Simulation summary

Mn6GaCuN2 (Fm-3m); PET-OMat-S (machine-learned potential); Hill shear modulus: 62.15 GPa; E_VRH: 161.0 GPa; second-order elastic constant C11: 229.9 GPa; second-order elastic constant C12: 81.81 GPa; second-order elastic constant C44: 55.28 GPa
PtBaSi₃ (I4mm), uniaxially strained by -0.5% along [001]; PET-MAD-S 1.6 (machine-learned potential); minimum optical phonon frequency ω_min at the Γ point (imaginary modes negative): 115.2 cm-1
ordered CdSe₀.₅Te₀.₅ (P4̄m2), ε_biax = +2% in the (001) plane; DFT (PBEsol) (remark: without LO-TO splitting); highest optical phonon frequency at Γ: 167 cm-1
cubic BiLi₃; DFT (PBEsol); calculated density: 5.186 g/cm^3; average nearest-neighbor distance ⟨d_NN⟩: 2.880 Å; a-axis length: 6.652 Å; mean distance d_avg of the 8 nearest atoms from the Li site: 2.880 Å; vs experimental value: density = 5.03 g/cm³ (cubic, X-ray), a = 6.722 Å (Fe3Si type)